gaseous Mo(NtBu)(NH2)2, name: diamido(tert-butylimido)molybdenum by ωB97M-V//ωB97X-D3(BJ) (remark: a ground state's spin is unsure) -> electronic energy difference (triplet minus singlet) 0.01 eV
non-crystalline In–Ga–Zn oxide with [In]:[Ga]:[Zn] = 1:1:2, H that isn't a hydroxyl's at an O vacancy holding one H (charge 0; with one electron trapped on metals) by HSE06 on r2SCAN geometries (remark: not checked against measurements; a learned potential made the glass; such forms are almost never the stable ones; most sites may ionize in a larger cell) -> mean ¹H A_iso over 12 sites 25 MHz, minimum isotropic ¹H HFCC across 12 sites 3 MHz, ¹H Fermi contact hyperfine coupling (highest of 12 sites) 114 MHz, standard deviation (1σ) of the ¹H isotropic hyperfine coupling constant over 12 sites 32 MHz
the reaction CH3OH* → CH3* + OH* on Mo(110) precovered with 10.7 F per nm², 1.12 nm² cell by harmonic transition-state theory on RPBE//rev-vdW-DF2 (remark: the layer has a lower arrangement that the search missed; counts from the reactant's rearranged layer; the top may be too high, as its layer is in a higher form than the reactant's) -> log10(k_rev/s⁻¹) at 300 °C, per site at unit coverages -8.0
single N-for-O substitution in an amorphous oxide with cation composition In:Ga:Zn = 2:1:2, at an O site originally bonded to Ga at 1.94 Å, Zn at 1.98 Å, Zn at 1.99 Å, In at 2.22 Å by DD-PBE0 (remark: a learned potential made the glass; not checked against measurements, and a related check on crystals missed; a single hole may be bound too weakly; one site in one model; includes a lasting rearrangement of the glass) -> (1+/0) CTL below the CBM 0.86 eV, (0/1-) CTL below the CBM 1.27 eV, (1+/0) CTL above the VBM 2.37 eV, (0/1-) CTL above the VBM 1.97 eV